DFT results

| compound | symmetry | theory | remark | result |
|---|---|---|---|---|
| ScAl3As4S16 | I-4 | PET-OMat-S (machine-learned potential) | doubtful: the cell is unstable against strain in DFT | isotropic shear modulus μ (Hill approximation) 9.08 GPa; polycrystalline Young's modulus (Hill) 23.00 GPa; elastic modulus C11 22.94 GPa; elastic modulus C12 8.96 GPa; elastic modulus C13 15.34 GPa; elastic modulus C33 26.88 GPa |
| Nb₄AlSiC₂ | P6̄m2 | MACE-MPA-0 (machine-learned potential) | - | isotropic shear modulus μ (Hill approximation) 88.70 GPa; polycrystalline Young's modulus (Hill) 227.4 GPa; elastic modulus C11 274.9 GPa; elastic modulus C12 120.1 GPa; elastic modulus C13 127.6 GPa; elastic modulus C33 263.0 GPa |
| YNi4Ga2Al | R-3m | SevenNet-l3i5 (machine-learned potential) | - | isotropic shear modulus μ (Hill approximation) 33.71 GPa; polycrystalline Young's modulus (Hill) 92.92 GPa; elastic modulus C11 197.6 GPa; elastic modulus C12 120.3 GPa; elastic modulus C13 96.15 GPa; elastic modulus C33 148.4 GPa |
| NbCr6Sn3Ge3 | P3m1 | MACE-MPA-0 (machine-learned potential) | - | isotropic shear modulus μ (Hill approximation) 45.39 GPa; polycrystalline Young's modulus (Hill) 121.9 GPa; maximum phonon frequency at Γ (simulation cell) 242.5 cm⁻¹; Poisson's ratio ν_H in the Hill approximation 0.343; polycrystalline longitudinal elastic wave velocity v_l 4.825 km s⁻¹; transverse sound velocity v_t of the polycrystalline aggregate 2.361 km s⁻¹ |
| BaSrCaPbSe₄ | P2/m | DFT (PBEsol) | - | isotropic shear modulus μ (Hill approximation) 26.99 GPa; polycrystalline Young's modulus (Hill) 68.04 GPa; mixing energy relative to Sr₂CaPbSe₄ and Ba₂CaPbSe₄ in the P2/m structure 13.52 meV atom⁻¹; Poisson's ratio ν_H in the Hill approximation 0.261; polycrystalline longitudinal elastic wave velocity v_l 3.899 km s⁻¹; transverse sound velocity v_t of the polycrystalline aggregate 2.219 km s⁻¹ |
| Ga2BAs2Sb | Imm2 | PET-MAD-S 1.6 (machine-learned potential) | - | isotropic shear modulus μ (Hill approximation) 55.76 GPa; polycrystalline Young's modulus (Hill) 134.2 GPa; Poisson's ratio ν_H in the Hill approximation 0.204; theoretical Vickers hardness (H_v, empirical model) 8.419 GPa; polycrystalline longitudinal elastic wave velocity v_l 5.194 km s⁻¹; transverse sound velocity v_t of the polycrystalline aggregate 3.168 km s⁻¹ |
| LaScO₃ | P6̄m2 | MACE-MPA-0 (machine-learned potential) | - | isotropic shear modulus μ (Hill approximation) 37.37 GPa; polycrystalline Young's modulus (Hill) 100.8 GPa; elastic modulus C11 171.6 GPa; elastic modulus C12 111.2 GPa; elastic modulus C13 40.74 GPa; elastic modulus C33 276.0 GPa |
| GaAl₃As₂Sb₂ | P3m1 | DFT (PBEsol) | - | isotropic shear modulus μ (Hill approximation) 31.05 GPa; polycrystalline Young's modulus (Hill) 79.33 GPa; elastic modulus C11 102.5 GPa; elastic modulus C12 41.82 GPa; elastic modulus C13 29.77 GPa; elastic modulus C33 127.3 GPa |